DFT results

Compound  Symmetry  Theory  Remark  Result
SnTaS3Se  P3m1  HSE06  -  density of states within about 0.2 eV of the Fermi level 0.289 states/eV per atom
Rb2LuGaBr3Cl3  P1  PET-OMAD-S (machine-learned potential)  doubtful: the cell and its end members may not have kept one structure  energy of mixing from Rb2LuGaBr6 and Rb2LuGaCl6 in the R-3 structure -5.533 meV/atom